First-principles data

formula	space group	system	functional	result
TiSe2	-	sheet, two layers, parallel, Se over a deeper Se	SCAN	average DOS within approximately ±0.2 eV of the Fermi level 0.223 states/eV per atom
PbSnSSe	P4/mmm	-	PET-OMat-S (machine-learned potential)	cell volume per atom 27.6 Å³ per atom
MoTe2	-	isolated sheet, bilayer, parallel stacking, Te over Te	GLLB-SC	calculated minimum direct band gap 1.582 eV
InGa3As2P2	Pm, No. 6	(2+2) SL	DFT-r2SCAN	cell volume per atom 22.8 Å³ per atom